Pt-Tl compound PtTl (P6/mmm, no. 191) | r2SCAN+rVV10 | density: 15.43 g/cm³ | energy above competing phases: 22 meV/atom | cohesive energy: 4.39 eV/atom | states at Fermi level: 0.26 per eV per atom
Ni-In-Ga compound Ni$_{3}$InGa$_{2}$ (P6/mmm, no. 191) | r2SCAN | density: 8.06 g/cm³ | energy above competing phases: -2 meV/atom | cohesive energy: 4.00 eV/atom | states at Fermi level: 0.44 per eV per atom